Computed values

Within r2SCAN, the (100) face of orthorhombic Ge2Sb2Y5 in Cmce, No. 64 is found to have a workfunction of 4.1 eV.
Within r2SCAN, the (11-2) face of monoclinic AgCuNd in C2/m, No. 12 is found to have a workfunction of 3.5 eV.
Within r²SCAN+U, triclinic CrO7P2 in P-1, No. 2 is found to have an E_f of -2.3 eV per atom.
triclinic BaGa2S6Si in P1, No. 1 was studied in ensemble Monte Carlo (on r²SCAN's valleys corrected by HSE06), where its mean electron velocity over the first 50 nm of travel (E = 100 kV/cm) equals 0.747 10⁷ cm/s and its electron drift velocity at 100 kV/cm equals 0.77 10⁷ cm/s.
Within r2SCAN, orthorhombic C3TaTi2 in Pnma, No. 62 is found to have a spectral bandwidth of optical hyperbolicity of 0.00 eV, a C* of 6, a CIELAB L* of 68, a CIELAB a* of -2, a b* component in CIE L*a*b* color space of -6 and a minimum plasma energy over polarizations of 5.11 eV.
Within r2SCAN, Ga2GeTe in I-42d is found to have a density of 5.32 g/cm3, a decomposition energy (negative if stable) of -19 meV/atom and an atomization energy per atom of 3.20 eV per atom.
Within a model fitted to full electron-phonon transport (PBEsol, on bands fitted to HSE06's), tetragonal BaO5PtSm2 in P4/mbm, No. 127 is found to have an n-type PF_max (averaged over directions, model fitted to full electron-phonon matrix elements) of 4.0 μW/(cm K²).
Ba2Ag3Hg2 in Cmcm was studied in r2SCAN, where its r.m.s. velocity on the Fermi surface equals 4.79 10⁵ m/s, its plasma frequency along the a axis equals 3.13 eV, its intraband plasma frequency for b-axis polarisation equals 2.70 eV and its Drude plasma frequency for E ∥ c equals 3.73 eV.
cubic Mn2O7Sm2 in Fd-3m, No. 227 was studied in HSE06 (remark: 4f levels left out), where its calculated VBM–CBM gap equals 2.5 eV.
InGeTe3 in R-3 was studied in HSE06, where its calculated VBM–CBM gap equals 1.1 eV.
rhombohedral YFO in R-3c, No. 167 was studied in r²SCAN+U, where its E_f equals -2.8 eV per atom.
Within r2SCAN, the (105) face of tetragonal ordered Mg0.2Zn0.8Ag in P4/mmm, No. 123 is found to have a surface energy γ of 1.0 J/m².